Computed values

1. Al₄Mo₂Gd in I4/mmm: r2SCAN L* (CIELAB colour) 75, CIELAB a* (+ red, − green) 0.00, b* (CIELAB color) 1, C*_ab 1
2. Co2NiPtAl4 in R-3m: r2SCAN L* (CIELAB colour) 69, CIELAB a* (+ red, − green) -3, b* (CIELAB color) -2, C*_ab 3
3. ordered CaMg₀.₅Zn₁.₅Au₂ in P-4m2: r2SCAN L* (CIELAB colour) 90, CIELAB a* (+ red, − green) -1, b* (CIELAB color) 3, C*_ab 3
4. Ba2Zn15In2 in R-3m: r2SCAN L* (CIELAB colour) 89, CIELAB a* (+ red, − green) 1, b* (CIELAB color) -1, C*_ab 1
5. Ca2Pd3Si2 in C2/m: r2SCAN L* (CIELAB colour) 74, CIELAB a* (+ red, − green) 5, b* (CIELAB color) 7, C*_ab 8
6. Mg2InBi2 in P4/mbm: r2SCAN+rVV10 L* (CIELAB colour) 87, CIELAB a* (+ red, − green) -2, b* (CIELAB color) 0.00, C*_ab 2
7. Sn₆AgSr₂ in Amm2: r2SCAN L* (CIELAB colour) 83, CIELAB a* (+ red, − green) 1, b* (CIELAB color) 5, C*_ab 6
8. LaPd9Zn3 in C2/m: r2SCAN L* (CIELAB colour) 78, CIELAB a* (+ red, − green) 1, b* (CIELAB color) 0.00, C*_ab 1
9. Pd₄Sr₄Si in P4₂/n: r2SCAN L* (CIELAB colour) 76, CIELAB a* (+ red, − green) 1, b* (CIELAB color) 6, C*_ab 6
10. Mg14ZnSn in P-6m2: r2SCAN L* (CIELAB colour) 95, CIELAB a* (+ red, − green) 0.00, b* (CIELAB color) 0.00, C*_ab 0.00
11. MoIr2Al8 in Immm: r2SCAN L* (CIELAB colour) 71, CIELAB a* (+ red, − green) 0.00, b* (CIELAB color) 0.00, C*_ab 0.00
12. MoY₃B₇ in Cmcm: r2SCAN L* (CIELAB colour) 71, CIELAB a* (+ red, − green) -1, b* (CIELAB color) 3, C*_ab 3